B-doped Σ5 (310)[001] symmetric tilt grain boundary in bcc W, interstitial, 3.15 solute atoms per nm² / r2SCAN (remark: the solute changed the boundary's structure) / nearest-neighbour B–W spacing (minimum): 2.32 angstrom / net atomic charge of the B solute from Bader analysis: -1.21 e / normal expansion relative to the clean grain boundary: 0.08 angstrom